r2SCAN+rVV10 predicts that a free-standing (-111) film of 3 cation layers cut from monoclinic (P21/c) Hf0.5Zr0.5O2 (Hf and Zr in alternate planes, with 4 H2O taken up on each face per 44 Å² cell) (remark: not checked against measurements) has an effective co-ordination number of cation layer 1, counting inwards from each face and averaging the two of 6.7 and an effective co-ordination number of cation layer 2, counting inwards from each face and averaging the two of 6.8.
r2SCAN+rVV10 gives a free-standing ZrO₂ slab (parent phase: cubic Fm-3m, orientation: (110), cation layers: 3) (clean surface, symmetry-constrained) (remark: not checked against measurements; keeps its phase only while its symmetry is held) an effective co-ordination number of cation layer 1, counting inwards from each face and averaging the two of 5.9 and an effective co-ordination number of cation layer 2, counting inwards from each face and averaging the two of 8.0.
r2SCAN+rVV10 predicts that a free-standing (001) slab of polar orthorhombic (Pca21) HfO₂ with 6 cation layers (polar direction [001], H₂O taken up on top and bottom (2 each per 26 Å² cell), faces identified by the polarization of the freshly cut slab) (remark: not checked against measurements; the film left that phase as it relaxed, and what it became depends on the search) has an effective coordination number (ECoN) of cation layer 1 from the positive polar face of 6.8, an effective coordination number (ECoN) of cation layer 2 from the positive polar face of 6.8, an effective coordination number (ECoN) of cation layer 3 from the positive polar face of 6.8, an effective coordination number (ECoN) of cation layer 4 from the positive polar face of 6.8, an effective coordination number (ECoN) of cation layer 5 from the positive polar face of 6.8 and an effective coordination number (ECoN) of cation layer 6 from the positive polar face of 6.8.